Simulation summary

1. Pd_4 on bare Si(100)-p(2×2) featuring buckled surface dimers, no passivation, most stable structure located, not reacted with the substrate: r2SCAN+rVV10 (remark: this method missed its lab check; an atom lies within the surface; may include a change of the surface itself; includes the cost of raising sunken adatoms to the surface; the intact adatom is only metastable; rests on an intact structure that is metastable against reacting with the surface; the flat form isn't level) adatom detachment energy (one atom, final state an isolated adatom) 0.68 eV
2. a 3-atom Mo cluster on bare α-MoO3(010), lowest form found, unreacted with the surface: PBEsol (remark: the same calculation in r2SCAN+rVV10 missed its lab check; an atom lies within the surface; includes a change of depth between the clusters) adatom detachment energy (one atom, final state an isolated adatom) 0.20 eV
3. niobium cluster (n = 5) on a bare TaC(100) substrate, most stable structure located, not reacted with the substrate: r2SCAN+rVV10 (remark: this method missed its lab check; the program warned about an electronic state) adatom detachment energy (one atom, final state an isolated adatom) 1.14 eV
4. Sb3 supported on trimethylsilylated α-cristobalite SiO2(101) with OSiMe3 and OH surface densities of 2.4 and 2.4 nm⁻², respectively, most stable structure located, not reacted with the substrate: PBEsol (remark: the same calculation in r2SCAN+rVV10 missed its lab check; an atom lies within the surface; may include a change of the surface itself; includes the cost of raising sunken adatoms to the surface; the flat form isn't level) adatom detachment energy (one atom, final state an isolated adatom) 2.63 eV
5. Re4/Al(111), most stable isomer identified, with any surface reaction: RPBE (remark: the same calculation in r2SCAN+rVV10 missed its lab check; includes a reaction with the surface; rests on an intact structure that is metastable against reacting with the surface) adatom detachment energy (one atom, final state an isolated adatom) 6.27 eV